crystal	space group	method	result
YTi2InC	P4/mmm	PET-OMat-S (machine-learned potential)	single-crystal elastic constant C44 59.35 GPa; polycrystalline Poisson's ratio ν (Hill average) 0.216; longitudinal sound speed in the polycrystalline material 6.158 km/s; transverse wave speed cT in a polycrystalline solid 3.708 km/s; Debye temperature from elastic constants 465.5 K
VTaAl6	P4/mmm	GGA-PBEsol	single-crystal elastic constant C44 108.0 GPa; polycrystalline Poisson's ratio ν (Hill average) 0.181; longitudinal sound speed in the polycrystalline material 7.126 km/s; transverse wave speed cT in a polycrystalline solid 4.446 km/s; Debye temperature from elastic constants 591.2 K
CsNbO3	P4mm	MACE-MPA-0 (machine-learned potential)	single-crystal elastic constant C44 21.60 GPa; polycrystalline Poisson's ratio ν (Hill average) 0.346; longitudinal sound speed in the polycrystalline material 4.202 km/s; transverse wave speed cT in a polycrystalline solid 2.041 km/s; Debye temperature from elastic constants 254.7 K
TiV2TaC4	R3m	PET-OMat-S (machine-learned potential)	single-crystal elastic constant C44 201.7 GPa; polycrystalline Poisson's ratio ν (Hill average) 0.226; longitudinal sound speed in the polycrystalline material 8.092 km/s; transverse wave speed cT in a polycrystalline solid 4.818 km/s; Debye temperature from elastic constants 740.2 K
RbNaTl2Si2	P4mm	PET-OMat-S (machine-learned potential)	single-crystal elastic constant C44 6.55 GPa; polycrystalline Poisson's ratio ν (Hill average) 0.303; longitudinal sound speed in the polycrystalline material 2.246 km/s; transverse wave speed cT in a polycrystalline solid 1.194 km/s; Debye temperature from elastic constants 126.2 K
HfAuAg	I4mm	GGA-PBEsol	single-crystal elastic constant C44 68.97 GPa; unscreened plasma energy averaged over polarisation directions 2.388 eV; in-plane Drude plasma frequency 2.456 eV; intraband plasma frequency ωp (E ∥ c) 2.245 eV; direction-averaged resistivity scaling figure of merit (ρ0λ) 28.15 10⁻¹⁶ Ω m²; in-plane ρ0 × λ (⊥ c) 23.92 10⁻¹⁶ Ω m²
CsScS2	R-3m	PET-MAD-S 1.6 (machine-learned potential)	single-crystal elastic constant C44 26.29 GPa; polycrystalline Poisson's ratio ν (Hill average) 0.257; longitudinal sound speed in the polycrystalline material 4.766 km/s; transverse wave speed cT in a polycrystalline solid 2.726 km/s; Debye temperature from elastic constants 304.6 K
Ba2SF2	P-3m1	PET-MAD-S 1.6+D3(BJ) (machine-learned potential)	single-crystal elastic constant C44 29.49 GPa; polycrystalline Poisson's ratio ν (Hill average) 0.281; longitudinal sound speed in the polycrystalline material 4.432 km/s; transverse wave speed cT in a polycrystalline solid 2.447 km/s; Debye temperature from elastic constants 278.7 K